According to DFT (r2SCAN), AlAuGa2Sr (space group #44) has a states at the Fermi level per eV per atom of its element (Sr 4d) of 0.32, a states at the Fermi level per eV per atom of its element (Au 5d) of 0.077, a states at the Fermi level per eV per atom of its element (Ga 4s) of 0.045, a states at the Fermi level per eV per atom of its element (Ga 4p) of 0.30 and a states at the Fermi level per eV per atom of its element (Al 3p) of 0.28. At the r²SCAN+rVV10 shifted to the HSE06 gap level, C14H14CdCl2N2O (space group #2) shows a refractive index at 589 nm (at 26° from a) of 1.61, a refractive index at 589 nm (at 45° from c) of 1.91 and a refractive index at 589 nm (at 38° from b) of 2.46. According to r²SCAN+rVV10, Cl2H12N4Pt (space group #139) has a hole mass (along c) of 1.6 m_e. At the r²SCAN+rVV10 level, BaTaNbS6 (space group P3) shows a mean electron mass of 1.40 m_e. According to r²SCAN+rVV10, Cs2NiSe4V (space group #15) has an electron density of states mass of 10 m_e, an effective density of conduction states at 300 K of 8.1e+20 per cm³, a distance to the next conduction band of its spin of 0.39 eV, a hole mass of 5.3 m_e, a hole density of states mass of 7.5 m_e and an effective density of valence states at 300 K of 5.2e+20 per cm³. According to hybrid DFT (HSE06), AgCl2O6S2 (space group #2) has a sizes of the largest moments within atomic spheres (Ag) of 0.58 μB. According to DFT (r2SCAN), CLa6Si2 (space group #14) has a log moment slope with log volume of 1.21 and a hydrostatic bulk modulus of 35.2 GPa. At the r²SCAN+rVV10 shifted to the HSE06 gap level, C18H38FeN14Ni (space group #2) shows a refractive index at 589 nm (at 35° from c) of 1.68, a refractive index at 589 nm (at 40° from a) of 1.68 and a refractive index at 589 nm (at 31° from b) of 1.69.